DFT results

- rhombohedral B6P in R-3m, B_P⁰ center, in the phosphorus-rich limit, using a cell of 28 atoms: SCAN (remark: doubtful: it includes the strain energy of another functional's geometry) energy of formation 4.8 eV
- monoclinic Sb6SeTe8 in Cm, Se_Te⁰ center (site 4 of 5), 30-atom cell, μi = μi(pure element): PBE+D3(BJ) energy of formation -0.1 eV
- monoclinic Sc4SnO8 (scandium tin oxide) in C2/m, v_O⁰ center (next to 2 Sc and 1 Sn), 26-atom cell, μi = μi(pure element): PBEsol energy of formation 4.5 eV
- monoclinic Na2LiN3O6 in Cm, v_N⁰ center (2-fold site), 24-atom cell, μi = μi(pure element): RPBE (remark: doubtful: it includes the strain energy of another functional's geometry) energy of formation 1.1 eV
- rhombohedral ordered InP0.5As0.5 in R3m, v_As⁰ center, biaxial ε∥ = +3% in (0001) ({111} in cubic indices), 28 atoms/cell, μi from the pure elements: PBE (remark: doubtful) energy of formation 2.6 eV
- monoclinic CoNiSi4 (cobalt nickel silicide) in C2/m, Co_Si⁰ center (next to 3 Co, 1 Ni and 6 Si), 36-atom cell, μi = μi(pure element): PET-OMat-S (machine-learned potential) energy of formation 0.9 eV
- La5YO9 in P3m1, neutral O vacancy (site 2 of 9), 45-atom cell, from the pure elements: SevenNet-l3i5 (machine-learned potential) energy of formation 6.0 eV
- wurtzite ZnSe, v_Se⁰ center, biaxially strained by +2% in the (0001) plane, supercell of 36 atoms, selenium-rich: PBEsol (remark: doubtful: it includes the strain energy of another functional's geometry) energy of formation 3.7 eV